Calculated properties

Q: What does PBEsol give for a single layer of NbOI2-type NbOBr2 (at -2% strain along the halogen-bridged axis with the other axis held, relaxed from a polar start) (remark: not checked against measurements)?
A: The lattice constant along the metal-oxygen chain axis is 3.864 Å, the lattice constant along the halogen-bridged axis is 6.826 Å, the height difference h between the uppermost and lowermost atomic planes is 4.19 Å, the metal dimerization (long minus short metal-metal distance across the halogen bridges) is 0.905 Å, the in-plane polarization P_2D is 126 pC/m and the cation effective charge over the full polar displacement is 10.2 e.